Pb2CdSe3 (P-3m1)
functional: PET-OMat-S (machine-learned potential)
formation energy: -0.53 eV/atom

K7NbAs4 (Pmn2_1)
functional: DFT-HSE06
formation energy: -0.54 eV/atom

Cs2TeI4 (I4/mmm)
functional: DFT-PBEsol
formation energy: -1.13 eV/atom

CaPd2Sb (Pnma)
functional: SCAN+rVV10
remark: doubtful: it includes the strain energy of another functional's geometry
formation energy: -0.86 eV/atom

BiSb5SeTe8 (Cm), sheet, 1 layer
functional: PET-MAD-S 1.6+D3(BJ) (machine-learned potential)
formation energy: -0.12 eV/atom

Ca3Ir2Ge4 (C2/m)
functional: SevenNet-l3i5 (machine-learned potential)
formation energy: -0.66 eV/atom

Rb2HfCl6 (R-3)
functional: DFT-PBEsol
formation energy: -2.07 eV/atom

YCu4As2 (P4_2/mnm)
functional: DFT-PBEsol
formation energy: -0.46 eV/atom

Cd2Hg4Se5S (P1)
functional: BLYP+D3
remark: doubtful: it includes the strain energy of another functional's geometry
formation energy: -0.47 eV/atom

W2MoCrN4 (P-62m)
functional: DFT-r2SCAN
remark: doubtful
formation energy: -0.37 eV/atom

In2Sb2Se3Te3 (C2/m)
functional: PET-OMat-S (machine-learned potential)
remark: doubtful: it includes the strain energy of another functional's geometry
formation energy: -0.26 eV/atom

Mg5Zn4Al4 (I4/m)
functional: DFT-r2SCAN
formation energy: -0.03 eV/atom

Cu4ZnCdAl2Te8 (Amm2)
functional: DFT (LDA)
remark: doubtful: it includes the strain energy of another functional's geometry
formation energy: -0.10 eV/atom

Hf3Sb (I-4)
functional: TM
remark: doubtful: it includes the strain energy of another functional's geometry
formation energy: -0.46 eV/atom

CsNaPH (P3m1)
functional: DFT-PBEsol
formation energy: -0.35 eV/atom

InSbSe3 (Cmc2_1)
functional: SCAN
remark: doubtful: it includes the strain energy of another functional's geometry
formation energy: -0.41 eV/atom